{"compound": "a single P adatom on Pt(100)", "method": "transition-state theory on RPBE with r2SCAN+rVV10's prefactor", "remark": "the same calculation in r2SCAN+rVV10 missed its lab check on barriers", "rate per path of hopping in the easiest direction (25 °C) [s⁻¹]": 2.8e-09, "rate per path of hopping in the easiest direction (100 °C) [s⁻¹]": 5.3e-05, "rate per path of hopping in the easiest direction (250 °C) [s⁻¹]": 3.9, "rate per path of hopping in the easiest direction (400 °C) [s⁻¹]": 2000}
{"compound": "single Na adatom on the clean (0001) surface of α-quartz SiO2, reconstructed into siloxane bridges", "method": "transition-state theory on r2SCAN+rVV10", "remark": "this method missed its lab check on barriers; the search for paths was incomplete; a saddle lies slightly off the traced path; the prefactor is assumed, and may be tenfold off", "rate per path of hopping in the easiest direction (25 °C) [s⁻¹]": 2.9e+11}
{"compound": "single Au atom adsorbed on the Cu(100) surface at a biaxial tensile strain of 3%", "method": "transition-state theory on r2SCAN+rVV10", "remark": "not checked against measurements", "rate per path of hopping in the easiest direction (25 °C) [s⁻¹]": 15, "rate per path of hopping in the easiest direction (100 °C) [s⁻¹]": 2600, "rate per path of hopping in the easiest direction (250 °C) [s⁻¹]": 930000, "rate per path of hopping in the easiest direction (400 °C) [s⁻¹]": 2.4e+07}
{"compound": "single Pt atom adsorbed on Mo(211)", "method": "transition-state theory on RPBE with r2SCAN+rVV10's prefactor", "remark": "the same calculation in r2SCAN+rVV10 missed its lab check on barriers", "rate per path of hopping in the easiest direction (25 °C) [s⁻¹]": 4.1e+06, "rate per path of hopping in the easiest direction (100 °C) [s⁻¹]": 5.3e+07, "rate per path of hopping in the easiest direction (250 °C) [s⁻¹]": 9.6e+08, "rate per path of hopping in the easiest direction (400 °C) [s⁻¹]": 4.8e+09}
{"compound": "single Sn adatom on clean Si(100)-p(2×2) with buckled dimers", "method": "transition-state theory on rev-vdW-DF2 with r2SCAN+rVV10's prefactor", "remark": "the same calculation in r2SCAN+rVV10 missed its lab check on barriers; assumes that the spin changes freely along the path", "rate per path of hopping in the easiest direction (25 °C) [s⁻¹]": 8900, "rate per path of hopping in the easiest direction (100 °C) [s⁻¹]": 440000, "rate per path of hopping in the easiest direction (250 °C) [s⁻¹]": 3.8e+07, "rate per path of hopping in the easiest direction (400 °C) [s⁻¹]": 4.4e+08}
{"compound": "single H atom adsorbed on Al(110)", "method": "transition-state theory on PBEsol with r2SCAN+rVV10's prefactor", "remark": "the same calculation in r2SCAN+rVV10 missed its lab check on barriers", "rate per path of hopping in the easiest direction (25 °C) [s⁻¹]": 1e+10, "rate per path of hopping in the easiest direction (100 °C) [s⁻¹]": 4e+10, "rate per path of hopping in the easiest direction (250 °C) [s⁻¹]": 1.9e+11, "rate per path of hopping in the easiest direction (400 °C) [s⁻¹]": 4.8e+11}
{"compound": "single Y atom adsorbed on clean AlN(10-10)", "method": "transition-state theory on PBEsol with r2SCAN+rVV10's prefactor", "remark": "the same calculation in r2SCAN+rVV10 missed its lab check on barriers", "rate per path of hopping in the easiest direction (25 °C) [s⁻¹]": 0.059, "rate per path of hopping in the easiest direction (100 °C) [s⁻¹]": 38, "rate per path of hopping in the easiest direction (250 °C) [s⁻¹]": 62000, "rate per path of hopping in the easiest direction (400 °C) [s⁻¹]": 3.7e+06}
{"compound": "isolated Y adatom on clean β-Mo2N(001)", "method": "transition-state theory on rev-vdW-DF2", "remark": "the same calculation in r2SCAN+rVV10 missed its lab check on barriers", "rate per path of hopping in the easiest direction (25 °C) [s⁻¹]": 68, "rate per path of hopping in the easiest direction (100 °C) [s⁻¹]": 8100, "rate per path of hopping in the easiest direction (250 °C) [s⁻¹]": 1.9e+06, "rate per path of hopping in the easiest direction (400 °C) [s⁻¹]": 3.8e+07}
{"compound": "single Os atom adsorbed on Zn(0001)", "method": "transition-state theory on PBEsol", "remark": "the same calculation in r2SCAN+rVV10 missed its lab check on barriers; the adatom is partly embedded, or the surface buckles under it; the prefactor is assumed, and may be tenfold off", "rate per path of hopping in the easiest direction (25 °C) [s⁻¹]": 1.3e-06, "rate per path of hopping in the easiest direction (100 °C) [s⁻¹]": 0.0093, "rate per path of hopping in the easiest direction (250 °C) [s⁻¹]": 250, "rate per path of hopping in the easiest direction (400 °C) [s⁻¹]": 75000}
{"compound": "single adatom of Sn on a one-layer-thick MoSe2 sheet", "method": "transition-state theory on rev-vdW-DF2 with r2SCAN+rVV10's prefactor", "remark": "the same calculation in r2SCAN+rVV10 missed its lab check on barriers", "rate per path of hopping in the easiest direction (25 °C) [s⁻¹]": 6.9e+08, "rate per path of hopping in the easiest direction (100 °C) [s⁻¹]": 2.2e+09, "rate per path of hopping in the easiest direction (250 °C) [s⁻¹]": 8.4e+09}
{"compound": "lone Ru adatom on Ru(0001) precovered with 0.25 ML of I", "method": "transition-state theory on PBEsol with r2SCAN+rVV10's prefactor", "remark": "not checked against measurements; functionals disagree on its spin; the added element's arrangement is assumed", "rate per path of hopping in the easiest direction (25 °C) [s⁻¹]": 160000, "rate per path of hopping in the easiest direction (100 °C) [s⁻¹]": 4.6e+06, "rate per path of hopping in the easiest direction (250 °C) [s⁻¹]": 2e+08, "rate per path of hopping in the easiest direction (400 °C) [s⁻¹]": 1.7e+09}
{"compound": "Au adatom on monolayer WSe2, biaxial tensile strain ε = 3%, single-adatom limit", "method": "transition-state theory on PBEsol with r2SCAN+rVV10's prefactor", "remark": "the same calculation in r2SCAN+rVV10 missed its lab check on barriers; only a scale, as the barrier is under 3 kT", "rate per path of hopping in the easiest direction (250 °C) [s⁻¹]": 4.2e+10, "rate per path of hopping in the easiest direction (400 °C) [s⁻¹]": 7e+10}
{"compound": "single Sb atom adsorbed on Mg(0001)", "method": "transition-state theory on r2SCAN+rVV10", "remark": "this method missed its lab check on barriers", "rate per path of hopping in the easiest direction (25 °C) [s⁻¹]": 2.2e+10, "rate per path of hopping in the easiest direction (100 °C) [s⁻¹]": 5.5e+10}
{"compound": "Co/Rh(111) (single adatom, 3% biaxial compression)", "method": "transition-state theory on PBEsol", "remark": "not checked against measurements; only a scale, as the barrier is under 3 kT", "rate per path of hopping in the easiest direction (400 °C) [s⁻¹]": 2.3e+11}
{"compound": "Au₁ on hydroxylated α-Al2O3(0001) (15.3 bridging OH nm⁻²)", "method": "transition-state theory on HSE06//r2SCAN+rVV10 with r2SCAN+rVV10's prefactor", "remark": "the same calculation in r2SCAN+rVV10 missed its lab check on barriers", "rate per path of hopping in the easiest direction (25 °C) [s⁻¹]": 5.1e+06, "rate per path of hopping in the easiest direction (100 °C) [s⁻¹]": 6.7e+07, "rate per path of hopping in the easiest direction (250 °C) [s⁻¹]": 1.3e+09, "rate per path of hopping in the easiest direction (400 °C) [s⁻¹]": 6.5e+09}
{"compound": "a single Au adatom on bare WC(0001), ending in W", "method": "transition-state theory on r2SCAN+rVV10", "remark": "this method missed its lab check on barriers", "rate per path of hopping in the easiest direction (25 °C) [s⁻¹]": 8.1e+06, "rate per path of hopping in the easiest direction (100 °C) [s⁻¹]": 9.3e+07, "rate per path of hopping in the easiest direction (250 °C) [s⁻¹]": 1.5e+09, "rate per path of hopping in the easiest direction (400 °C) [s⁻¹]": 7e+09}
{"compound": "single Y atom adsorbed on W(100)", "method": "transition-state theory on RPBE with r2SCAN+rVV10's prefactor", "remark": "the same calculation in r2SCAN+rVV10 missed its lab check on barriers", "rate per path of hopping in the easiest direction (25 °C) [s⁻¹]": 3.8, "rate per path of hopping in the easiest direction (100 °C) [s⁻¹]": 930, "rate per path of hopping in the easiest direction (250 °C) [s⁻¹]": 500000, "rate per path of hopping in the easiest direction (400 °C) [s⁻¹]": 1.6e+07}
{"compound": "a single Pd adatom on monolayer h-BN", "method": "transition-state theory on HSE06//r2SCAN+rVV10 with r2SCAN+rVV10's prefactor", "remark": "the same calculation in r2SCAN+rVV10 missed its lab check on barriers", "rate per path of hopping in the easiest direction (25 °C) [s⁻¹]": 4.6e+09, "rate per path of hopping in the easiest direction (100 °C) [s⁻¹]": 1.5e+10, "rate per path of hopping in the easiest direction (250 °C) [s⁻¹]": 5.4e+10}
{"compound": "single Ti atom adsorbed on Ta(100)", "method": "transition-state theory on RPBE with r2SCAN+rVV10's prefactor", "remark": "the same calculation in r2SCAN+rVV10 missed its lab check on barriers", "rate per path of hopping in the easiest direction (25 °C) [s⁻¹]": 430, "rate per path of hopping in the easiest direction (100 °C) [s⁻¹]": 44000, "rate per path of hopping in the easiest direction (250 °C) [s⁻¹]": 8.4e+06, "rate per path of hopping in the easiest direction (400 °C) [s⁻¹]": 1.6e+08}
{"compound": "a single Cr adatom on bare NiSi(010), in the setting Pnma, whose b is the shortest axis", "method": "transition-state theory on rev-vdW-DF2 with r2SCAN+rVV10's prefactor", "remark": "the same calculation in r2SCAN+rVV10 missed its lab check on barriers; the adatom is metastable, as it's lower once it enters or rearranges the surface; the thin slab distorts; the surface is metastable, as it has a lower form", "rate per path of hopping in the easiest direction (25 °C) [s⁻¹]": 0.00018, "rate per path of hopping in the easiest direction (100 °C) [s⁻¹]": 0.38, "rate per path of hopping in the easiest direction (250 °C) [s⁻¹]": 2300, "rate per path of hopping in the easiest direction (400 °C) [s⁻¹]": 280000}
{"compound": "a single Al adatom on Hf(0001)", "method": "transition-state theory on r2SCAN+rVV10 with PBEsol's prefactor", "remark": "this method missed its lab check on barriers; the slab's magnetism may be an artefact", "rate per path of hopping in the easiest direction (25 °C) [s⁻¹]": 4.5e+08, "rate per path of hopping in the easiest direction (100 °C) [s⁻¹]": 2.9e+09, "rate per path of hopping in the easiest direction (250 °C) [s⁻¹]": 2.4e+10, "rate per path of hopping in the easiest direction (400 °C) [s⁻¹]": 7.7e+10}
{"compound": "single P atom adsorbed on Au(100)", "method": "transition-state theory on PBEsol with r2SCAN+rVV10's prefactor", "remark": "the same calculation in r2SCAN+rVV10 missed its lab check on barriers", "rate per path of hopping in the easiest direction (25 °C) [s⁻¹]": 8.1e-06, "rate per path of hopping in the easiest direction (100 °C) [s⁻¹]": 0.029, "rate per path of hopping in the easiest direction (250 °C) [s⁻¹]": 320, "rate per path of hopping in the easiest direction (400 °C) [s⁻¹]": 55000}
{"compound": "Ti/Ag(111) (single adatom, 1.5% biaxial compression)", "method": "transition-state theory on RPBE with r2SCAN+rVV10's prefactor", "remark": "not checked against measurements; only a scale, as the barrier is under 3 kT", "rate per path of hopping in the easiest direction (25 °C) [s⁻¹]": 1e+12, "rate per path of hopping in the easiest direction (100 °C) [s⁻¹]": 1.1e+12, "rate per path of hopping in the easiest direction (250 °C) [s⁻¹]": 1.3e+12, "rate per path of hopping in the easiest direction (400 °C) [s⁻¹]": 1.3e+12}
{"compound": "single Ni atom adsorbed on clean TiC(100)", "method": "transition-state theory on RPBE with r2SCAN+rVV10's prefactor", "remark": "the same calculation in r2SCAN+rVV10 missed its lab check on barriers; only a scale, as the barrier is under 3 kT", "rate per path of hopping in the easiest direction (250 °C) [s⁻¹]": 4.1e+11, "rate per path of hopping in the easiest direction (400 °C) [s⁻¹]": 6.9e+11}